Computed values

| compound | space group | method | E$_f$ [eV per atom] |
|---|---|---|---|
| KBiTe2 | R-3m | PET-OMAD-S (machine-learned potential) | -0.59 |
| orthorhombic ordered Mg$_{0.8}$Zn$_{0.2}$O | Immm | TM | -2.56 |
| MoIrPt | I4mm | PET-OMAD-S (machine-learned potential) | -0.26 |
| tetragonal ordered Al$_{0.5}$In$_{0.375}$Ga$_{0.125}$ | P4/mmm | DFT-PBEsol | 0.13 |
| tetragonal VPd$_2$Zn | P4/mmm | WC | -0.39 |
| monoclinic CdIn$_2$Se$_2$Te$_2$ | C2 | hybrid DFT (HSE06) | -0.60 |
| orthorhombic FeRhCu$_4$ | Amm2 | DFT-PBEsol | 0.10 |
| tetragonal VNi$_2$Ag | P4/mmm | r²SCAN+rVV10 | 0.05 |